Task: estimate the PBEsol result for the band of the N-C stretch of CH3 bonded to N (mixed with the N-C stretch of CH2 bonded to C and N; the higher in wavenumber of 2 such; 3 modes per cell) at the reacting site after the step O-H* + Hf(NEtMe)4 → O-Hf(NEtMe)3* + HNEtMe on Ge(100)-2×1 saturated with one OH and one H per dimer (OH groups aligned on one side of the row) (in-plane cell area of 1.3 nm²) (remark: not checked against measurements; the product may have lower forms).
Answer: IR intensity per cell with the field normal to the surface 34 km/mol